First-principles data

When the reaction N-H* + HfCl4 → N-HfCl3* + HCl on (001)-oriented monoclinic HfO₂ with an aminated surface of 3.8 NH₂ bridges and 3.8 OH bridges per nm² (1.06 nm² cell) is calculated with rev-vdW-DF2//r²SCAN+rVV10 (remark: not checked against measurements; the slab has a lower form), the energy of the adsorbed products relative to the separated reactants is -0.99 eV, the overall reaction energy, separated reactants to separated products is -0.65 eV and the energy cost of desorbing the volatile by-product is 0.34 eV.